Sodium replacing calcium (NaCa) in orthorhombic Ca2SiS4 in Fddd, no. 70 (substitution level 1/8) was studied in r²SCAN+D3(BJ)-ATM (remark: doubtful: the moment doesn't fit the electron count, so bands are partly filled on this k-mesh), where its total spin moment m_s of the cell equals 0.513 Bohr magnetons and its max. atomic spin moment m_s equals 0.077 Bohr magnetons.
Within r²SCANh, boron replacing sulfur (BS) in tetragonal Zr2PdS4 in I4_1/amd, no. 141 (substitution level 1/16) (remark: doubtful) is found to have a total spin moment m_s of the cell of 1 Bohr magnetons.
Germanium replacing nickel (GeNi) in rhombohedral Ba3NiO4 in R-3c, no. 167 (substitution level 1/4) was studied in r²SCAN+rVV10, where its total spin moment m_s of the cell equals 6 Bohr magnetons and its max. atomic spin moment m_s equals 1.403 Bohr magnetons.
A neutral sulfur vacancy defect (VS) (site 3 of 3) in trigonal TiSn3S6Se2 in P-3m1, no. 164 (36-atom supercell) was studied in DFT (r2SCAN), where its total spin moment m_s of the cell equals 1.911 Bohr magnetons and its max. atomic spin moment m_s equals 0.535 Bohr magnetons.
A neutral gallium vacancy defect (VGa) (site 2 of 5) in orthorhombic Ga5AlP5Sb in Pmm2, no. 25 (24-atom supercell) was studied in r²SCAN+D4 (remark: doubtful: the moment doesn't fit the electron count, so bands are partly filled on this k-mesh), where its total spin moment m_s of the cell equals 1.466 Bohr magnetons and its max. atomic spin moment m_s equals 0.221 Bohr magnetons.
Within DFT (PBEsol), cadmium replacing aluminum (CdAl) in tetragonal FeAl2B2 in P4/mbm, no. 127 (substitution level 1/16) (remark: doubtful) is found to have a total spin moment m_s of the cell of 0.000 Bohr magnetons.
Within AM05+U, S substituting for O (site 3 of 4) in Rb4CuSi2O7 in P-1 (1 in 14) is found to have a total spin moment m_s of the cell of 1.999 Bohr magnetons and a max. atomic spin moment m_s of 0.569 Bohr magnetons.
Ruthenium replacing tungsten (RuW) in scheelite-type BaWO4 (dopant: Ru, 25%) was studied in DFT (PBEsol), where its total spin moment m_s of the cell equals 2 Bohr magnetons and its max. atomic spin moment m_s equals 0.863 Bohr magnetons.
Within EV93, a neutral phosphorus vacancy defect (VP) (site 3 of 4) in rhombohedral Al7P4As2Sb in R3m, no. 160 (56-atom supercell) (remark: doubtful) is found to have a total spin moment m_s of the cell of 0.336 Bohr magnetons and a max. atomic spin moment m_s of 0.020 Bohr magnetons.
Aluminum replacing tin (AlSn) (next to 3 S and 3 Se) in trigonal Hf2Sn2S5Se3 in P3m1, no. 156 (substitution level 1/6) was studied in rVV10 (remark: doubtful), where its total spin moment m_s of the cell equals 0.112 Bohr magnetons and its max. atomic spin moment m_s equals 0.028 Bohr magnetons.
Phosphorus replacing selenium (PSe) in tetragonal AgAl3As2Se2 in P-4m2, no. 115 (substitution level 1/8) was studied in r²SCAN+D4 (remark: doubtful), where its total spin moment m_s of the cell equals 0.328 Bohr magnetons and its max. atomic spin moment m_s equals 0.047 Bohr magnetons.
Arsenic replacing oxygen (AsO) in double perovskite MgLa2GeO6 (substitution level 1/18) was studied in DFT (PBEsol) (remark: doubtful), where its total spin moment m_s of the cell equals 0.125 Bohr magnetons and its max. atomic spin moment m_s equals 0.038 Bohr magnetons.